Calculated properties

- MgZn7Se8 (F-43m), O on Se's site, an ordered alloy, on the 16e site with 3 Zn + 1 Mg neighbours at a mean 2.47 Å: DFT (r2SCAN) QTAIM charge of the O atom with the defect in the 0 charge state -1.39 e